Simulation summary

bare (111)-oriented rhodium surface, ordered monolayer of the phosphonic acid C6H2F5O3P (R-PO(OH)2 → RPO3H* + ½ H2, R = pentafluorophenyl), grafting density 4.02 molecules/nm², 2 per simulation cell
functional: r²SCAN+rVV10 on rev-vdW-DF2 geometries
remark: this kind of calculation missed its lab check; such changes were mostly too negative
change in work function on coating: -0.37 eV

bare rutile SnO2(110), ordered monolayer of the phosphonic acid C7H9O3P (R-PO(OH)2 → RPO3H* + H*, R = benzyl, H* on a surface anion), grafting density 2.33 molecules/nm², 1 per simulation cell
functional: BEEF-vdW on rev-vdW-DF2 geometries
remark: this kind of calculation missed its lab check; sensitive to the slab's thickness; such changes were mostly too negative; protons moved, so the layer isn't quite the equation's product
change in work function on coating (the step in the vacuum level, with no band bending): -0.94 eV

bare (110)-oriented tantalum surface, ordered monolayer of the alkyne C6H10 (R-C≡CH → RCC* + ½ H2, R = butyl), grafting density 4.35 molecules/nm², 1 per simulation cell
functional: optB88-vdW on rev-vdW-DF2 geometries
remark: this kind of calculation missed its lab check; such changes were mostly too negative; noisy by about 0.05 eV
change in work function on coating: -0.93 eV